[GGA-PBEsol] ScPd4ZnGa2 (space group I-4m2): formation energy = -0.7 eV/atom
[RPA@r2SCAN] Sr2Ni2Al (space group Immm): formation energy = -0.2 eV/atom